Calculated properties

B3LYP-D4/C-PCM with no outer waters predicts that the MoO2(C4H3O6)(OH)(H2O)²⁻ ion in water solution (distorted octahedral, singlet, ligand bound by 1 alcohol O and 1 carboxyl O, protonated at alcohol O; ligand, in any protonation state: L-tartrate) has a bond length from Mo to the ligand's alcohol O of 1.939 Å, a bond length from Mo to the ligand's carboxyl O of 2.199 Å, a bond length from Mo to oxo of 1.718 Å, a bond length from Mo to hydroxide of 1.933 Å and a bond length from Mo to water of 2.489 Å.